DFT results

## ordered In0.25Ga0.75N [No. 121], neutral nitrogen-site vacancy, 32-site supercell
r2SCAN meta-GGA results
avg. 1NN radial relaxation around the defect (+ outward, − inward): -0.035 Å
maximum atomic displacement in the host lattice: 0.342 Å

## magnesium scandium molybdenum oxide MgSc2MoO6 [No. 146], bismuth dopant on a magnesium site, 1 out of 4
r²SCAN+D3(BJ)-ATM results
cell spin magnetic moment: 9 μB
maximum atom-resolved spin moment: 1.780 μB

## Ca-La-Sn compound Ca2La3Sn3 [No. 193], neutral calcium-site vacancy, 32-site supercell
HISS results
DOS within ~0.4 eV of E_F: 0.324 states/eV per atom

## Zn2Ge2P3Sb [No. 5]
r2SCAN meta-GGA results
Debye temperature from elastic constants: 376.6 K

## Fe-Co-Pd compound FeCo6Pd [No. 156]
PET-OMat-S (machine-learned potential) results
C44: 46.00 GPa
Poisson's ratio (Hill): 0.323
polycrystalline P-wave velocity: 5.126 km s⁻¹
v_t (polycrystal): 2.619 km s⁻¹
Debye temperature from elastic constants: 385.8 K

## Mg-In-Sn compound MgIn6Sn2 [No. 164], (0001) slab, t_film = 9.9 Å
r2SCAN meta-GGA results
remark: doubtful: it includes the strain energy of another functional's geometry
surface energy: 0.4 J/m²

## scandium aluminum germanide Sc2Al3Ge2, slab cut parallel to the (100) plane, thickness ≈ 10 Å, indices referred to the ordered cell, Mg substituted for the outermost Al
r2SCAN meta-GGA results
work function: 3.4 eV

## HfSi2C3 [No. 156], aluminum dopant on a silicon site (site 4 of 4), x_Al = 6.25%
TASK results
remark: doubtful: the moment doesn't fit the electron count, so bands are partly filled on this k-mesh
cell spin magnetic moment: 0.750 μB
maximum atom-resolved spin moment: 0.043 μB